Calculated properties

- GeSe₂ (space group I4̄2d): DD-r2SCANH calculated widest gap near the Fermi level 2.998 eV, calculated gap between filled and empty levels 2.998 eV [observed: GeSe2 (amorphous): optical gap = 2.2 eV (optical absorption)]
- Ta₄Ru₃Al (110) (space group P4/mmm), 8.5 Å slab: HSEsol work function 4.57 eV
- SnS (space group P4/nmm), (001) surface, 23.0 Å film: MVS electron affinity 3.53 eV [observed: SnS (Pnma): electron affinity = 3.65 eV (single crystal, 300 K, XPS and IPES)]
- ScV₂Ga₄ (space group I4/mmm), neutral gallium-on-vanadium antisite, cell size N_atoms = 28: r2SCAN meta-GGA (remark: doubtful) mean outward shift of the defect site's first shell of neighbours 0.037 Å, largest shift of a host atom 0.065 Å
- MnPtCu₂ (100) (space group I4/mmm), 7.4 Å slab: r2SCAN+rVV10 net moment 1.15 μB per atom
- ScHf₃Te₈ (space group C2/m), two-dimensional crystal, 1L: rVV10 cleavage energy 0.39 J/m²
- Mg₃Sc₄Hf (110) (space group P4/mmm), 4.5 Å slab: GGA-PBEsol work function 3.35 eV
- SnGe₄S₂Te₃ (space group R3m): PET-OMAD-S (machine-learned potential) volume 24.3 Å³ per atom
- A15 Nb3Si (space group Pm-3n), Au substituting for Si, 1 in 8: r2SCAN meta-GGA lattice constant a 5.117 Å, mean distance from the doped site to its 12 nearest neighbours 2.927 Å, change in volume per atom 1.060 %
- TaFe (space group Pm-3m), Nb substituting for Ta, 1 in 16: PBEsol+DMFT largest lasting moment of a d shell in the paramagnet 0.910 μB, largest instantaneous moment of a d shell 1.881 μB
- MgZnO₂ (100) (space group P4̄m2), 11.3 Å slab: HSE06 hybrid DFT ionization potential 6.55 eV
- cubic MoC (space group Fm3̄m): DFT-LDA volume 10.0 Å³ per atom
- Ga₄AlP₃Sb₂ (space group Cm): r2SCAN meta-GGA lattice constant a 13.43 Å, lattice constant b 4.051 Å, lattice constant c 9.895 Å
- Zr₂TiPt₄Si₄ (space group Immm): GGA-PBEsol volume 15.8 Å³ per atom
- CoCr₂Se₄ (space group C2/m): HISS net moment 1.00 μB per atom
- Ca₃InO (space group Pm3̄m), cadmium-on-calcium substitution, 1/21 substitution: HSE06 hybrid DFT substitution energy 0.90 eV
- MnB4 (space group Pnnm): HSE06 hybrid DFT net moment 0.15 μB per atom
- BaSr₃Mg₂S₄Br₄ (space group Amm2): PET-MAD-S 1.6 (machine-learned potential) volume 27.6 Å³ per atom
- BaAlInPo4 (space group I222): PET-MAD-S 1.6 (machine-learned potential) transverse speed of sound in a polycrystal 1.311 km/s, elastic Debye temperature 127.4 K
- GaSF, two-dimensional crystal: HSE06 hybrid DFT calculated widest gap near the Fermi level 4.658 eV, calculated gap between filled and empty levels 4.658 eV
- SiSSe (space group P2₁/c), two-dimensional crystal, 3L: HSE06+D3 (remark: doubtful: the cell may not be fully relaxed) calculated band gap 3.91 eV
- Ti₆CoCu₅ (001) (space group C2/m), 12.6 Å slab: MACE-MPA-0 (machine-learned potential) surface energy 1.57 J/m²
- LaPdNiSb2 (space group P4/nmm): r2SCAN meta-GGA lattice constant a 4.607 Å, lattice constant c 10.09 Å
- BaMgCuAs₂ (100) (space group I4̄m2), 8.4 Å slab: mBEEF (remark: doubtful: it includes the strain energy of another functional's geometry) surface energy 0.64 J/m²
- Hf₃Pt₂NiAl₃ (101̄0) (space group P6̄2m), 6.1 Å slab: optPBE-vdW work function 4.20 eV
- DyOF (space group R-3m), (0001) surface, 6.3 Å film: r2SCAN meta-GGA net moment 1.67 μB per atom
- NiRe₂O₈ (space group P3̄m1), two-dimensional crystal, 2L: rVV10 hole mass (harmonic mean over directions) 2.631 m_e, largest spin moment on one atom 1.624 μB
- Sr₂La₂O₅ (space group Cmce), barium-on-lanthanum substitution, 1/8 substitution: optB88-vdW (remark: doubtful: it includes the strain energy of another functional's geometry) substitution energy 3.70 eV
- Y₄Zr₂As₅P (space group Cm): r2SCAN meta-GGA density 5.759 g/cm³, mean distance to the nearest neighbour 2.795 Å, lattice constant a 20.89 Å, lattice constant b 3.993 Å, lattice constant c 6.913 Å, β of the conventional cell 109.3 °
- Na2LiRhH6 (space group P-3m1), neutral Li-on-Na antisite, 60-atom cell: r2SCAN meta-GGA calculated widest gap near the Fermi level 3.337 eV, calculated gap between filled and empty levels 3.337 eV
- Mn4AlSnC2 (space group P-6m2): r2SCAN meta-GGA (remark: not the ground state; doubtful; without LO-TO splitting) top optical phonon 577 cm⁻¹
- Cu₂C₂N₂TeS (space group Pm): MACE-MPA-0 (machine-learned potential) volume 20.9 Å³ per atom